DFT results

When N(CH3)2 ligand loss from Al(N(CH3)2)Cl* to give AlCl* and N(CH3)2* on the Al-terminated (110) surface of Al3Ti is calculated with rev-vdW-DF2, the d(Al–N) at the transition state for the bond being cleaved is 3.02 Å, the magnitude of the TS imaginary frequency with the slab atoms held fixed is 142 cm⁻¹, the net Bader charge of the adsorbate at the transition state is -0.99 e and the zero-point energy contribution to the forward activation barrier is -0.04 eV.
When the dissociation of Al(N(CH3)2)F2* into AlF2* and N(CH3)2* on Al-terminated Al3Ta(110) is calculated with rev-vdW-DF2, the d(Al–N) at the transition state for the bond being cleaved is 2.85 Å, the magnitude of the TS imaginary frequency with the slab atoms held fixed is 187 cm⁻¹, the net Bader charge of the adsorbate at the transition state is -1.20 e and the zero-point energy contribution to the forward activation barrier is -0.04 eV.
We ran rev-vdW-DF2 on the reaction Al(CH3CH(CH2)CH3)(Me-amd)* → Al(CH3CH(CH2)CH3)* + Me-amd* on Al-terminated θ-CuAl2(001) (Me-amd: N,N'-dimethylacetamidinate) (remark: the saddle has no imaginary mode on a rigid slab; DFT didn't follow the whole path) and found that its d(Al–N) at the transition state for the bond being cleaved is 3.49 Å and its zero-point energy contribution to the forward activation barrier is -0.04 eV.
When the reaction Al(N(CH3)2)2(Me-amd)* → Al(N(CH3)2)(Me-amd)* + N(CH3)2* on Al/Ni-terminated NiAl(110) (Me-amd: N,N'-dimethylacetamidinate) is calculated with rev-vdW-DF2, the d(Al–N) at the transition state for the bond being cleaved is 2.81 Å, the magnitude of the TS imaginary frequency with the slab atoms held fixed is 51 cm⁻¹, the net Bader charge of the adsorbate at the transition state is -0.32 e and the zero-point energy contribution to the forward activation barrier is -0.08 eV.